MgCd3Zn3Se7 (space group R3m) (+4.5% biaxial strain in the (0001) plane) was studied in DFT (PBEsol), where its out-of-plane strain ε_⊥ for the (0001) orientation equals -3.365 %.